Computed values

Within LDA, MnRhCoSi (No. 216) is found to have a density of states within about 0.2 eV of the Fermi level of 0.385 states/eV per atom, a mean Fermi velocity of 4.545 10⁵ m/s, a spin polarisation near the Fermi level of 36.92 % and a largest spin moment on one atom of 3.156 μB.
CsIn3Br4 (Cmmm) was studied in r2SCAN+SOC (remark: doubtful), where its electron effective mass equals 0.38 electron masses.
D022 VNi3 was studied in rev-vdW-DF2, where its formation energy equals -0.3 eV per atom.
IrPTe (Pca21) was studied in BEEF-vdW, where its volume equals 19 Å³ per atom.
Sc2SeTe2 (No. 166) (sheared by +2.25% between the [1-100] and [11-20] axes) was studied in rVV10 (remark: without LO-TO splitting), where its highest zone-center phonon equals 251 cm⁻¹.
CaSnO3 (R-3) was studied in r2SCAN+rVV10 (remark: doubtful: it includes the strain energy of another functional's geometry), where its formation energy equals -2.6 eV per atom.
Within r²SCAN, Cu2GeS2Se (No. 44) is found to have a lattice constant a of 3.830 Å, a lattice constant b of 11.26 Å, a lattice constant c of 5.378 Å, a density of 4.907 g/cm³ and a mean distance to the nearest neighbour of 2.280 Å.
ScAs3Se4Te2 (No. 8) was studied in HSEsol+SOC, where its calculated smallest direct gap equals 0.757 eV.
KAlSnO4 (I-4) was studied in GGA-PBEsol, where its shear modulus (Hill average) equals 14.67 GPa, its Young's modulus (Hill average) equals 38.65 GPa, its elastic constant C11 equals 75.93 GPa, its elastic constant C12 equals 25.27 GPa and its elastic constant C13 equals 28.46 GPa.
NbW3 (No. 71) (at 2 GPa) was studied in GGA-PBEsol, where its lowest optical phonon at the zone centre (negative if imaginary) equals 154.6 cm⁻¹.
CsK2Cl3 (No. 164) (with the lattice vectors of CsK2Br3) was studied in WC, where its calculated band gap equals 4.6 eV.
CaAg2Se2 (No. 164) was studied in PET-OMAD-S+D3(BJ) (machine-learned potential), where its volume equals 21 Å³ per atom.
Within HSE, Ba4BiP3O10 (No. 1) is found to have a calculated band gap of 3.6 eV.
Within LAK, ZrInZn2 (No. 123) is found to have a density of states within about 0.2 eV of the Fermi level of 0.335 states/eV per atom.
NiAuCu2 (No. 160) was studied in N12, where its density of states within about 0.2 eV of the Fermi level equals 0.572 states/eV per atom, its mean Fermi velocity equals 5.075 10⁵ m/s and its largest spin moment on one atom equals 0.000 μB.
Within r²SCAN, MgZn3Cl8 (No. 5) is found to have a static dielectric constant of 5.